TS for the homogeneous vapor-phase exchange of ligands that converts RhCl(PF3)2 and Zn(C2H5)2 into Rh(C2H5)(PF3)2 and Zn(C2H5)Cl, reaction path with spin multiplicity 1
functional: ωB97X-D3(BJ)
bond-forming Zn···Cl distance: 2.66 Å
Mayer bond order of the forming Zn-Cl bond: 0.20

PdAl (space group P213), Pd vacancy
functional: RPBE
remark: the same calculation in r2SCAN missed its lab check on diffusion in compounds
migration energy: 1.75 eV
sum of defect formation energy and migration barrier, stoichiometric crystal at 300 °C: 3.23 eV

AlCl(OSiH3)⁻ + Cl dissociation channel of electron attachment to an isolated AlCl2(OSiH3) molecule
functional: B2GP-PLYP-D3(BJ)//ωB97X-D3(BJ)
remark: not checked against measurements
thermochemical threshold at 0 K: 2.91 eV

reaction H2* → 2 H* on Si-terminated C54-TiSi2(111) precovered with 8.8 Si per nm², 1.36 nm² surface supercell
functional: RPBE//rev-vdW-DF2
remark: DFT didn't follow the whole path; it binds differently on the clean surface
ΔΔE_TS (covered − clean, each vs. gas phase): 0.61 eV

CF3⁺ + HOCO + 2e⁻ channel in electron ionization of gas-phase CF3COOH, parent molecule: trifluoroacetic acid
functional: PBE0-D3(BJ)//ωB97X-D3(BJ)
thermochemical threshold at 0 K: 12.79 eV

β-Si3N4(0001) surface terminated with 6.0 NH2 and 6.0 NH per nm², band of the Hf-N stretch of N bonded to two C and Hf (mixed with the torsion of CH3 bonded to N; one mode per cell) at the reacting site after the step N-H* + HfCp(NMe2)3 → N-Hf(C5H5)(NMe2)2* + HNMe2, 1.5 nm² supercell
functional: GGA-PBEsol
remark: not checked against measurements; the product may have lower forms; less sure, as it couples to atoms that were held
infrared band strength per cell for out-of-plane polarisation: 0.8 km/mol

the gas-phase dissociative ionization e⁻ + GaMe(iBu) → GaMe + iBu⁺ (rearranged) + 2 e⁻
functional: CCSD(T)//ωB97X-D3(BJ)
remark: not checked against measurements
thermochemical threshold at 0 K: 7.86 eV

F-substituted IrSi(011) (Si-terminated, one Si → F, site depth 4.5 Å), c > a > b cell setting
functional: rev-vdW-DF2
remark: this method missed its lab check on pure metals
F_Si defect formation energy with chemical potentials fixed by gas-phase HF minus ½ H2 for F and the elemental solid for Si: 4.37 eV

Sc,Ta co-doped antipolar orthorhombic Pbca ZrO2 with 12.5% Sc and 12.5% Ta on the cation sites, unstressed, disorder represented by a single Zr24Sc4Ta4O64 quasirandom cell
functional: HSE06 on r2SCAN+rVV10 geometries
remark: not checked against measurements
ΔE relative to the polar Pca2_1 phase: -7.4 meV per formula unit

aqueous-phase conversion of [SiO(OH)3]⁻ to [Si(C2H3NO2)(OH)3]⁻ by C2H5NO2 with release of H2O, ligand, in any protonation state: acetohydroxamate
functional: PBE0-D3(BJ)/SMD//B3LYP-D4 with no outer waters
remark: not checked against measurements, and ωB97M-V/SMD's mean absolute error on binding constants is 8.1 log units
log K_eq at 25 °C: 3.3

reactant complex of the gas-phase ligand exchange Ru(CH3)Cp(CO)2 + AlH3 → RuHCp(CO)2 + AlH2(CH3), in the singlet electronic state
functional: ωB97X-D3(BJ)
S − ΣS(free reactants) at 298 K, 1 bar: -139.6 J/(mol K)
Hirshfeld fragment charge (first reactant): 0.21 e

(2×1) Ge(100) with one hydrogen atom chemisorbed on each atom of the surface dimers, etch step (*Ge)GeF3 + HCl(g) → *GeH + GeClF3(g) (HCl breaking the last Ge-Ge back bond; once the site has reacted with 2 HF), 1.28 nm² supercell
functional: HSE06-D3(BJ)//r2SCAN+rVV10 with a ωB97M-V cluster correction
remark: r2SCAN+rVV10 missed its lab check on barriers; other bonds change too
activation energy E_a with respect to the adsorbed reactant state: 2.06 eV
barrier height relative to the separated reactants: 1.78 eV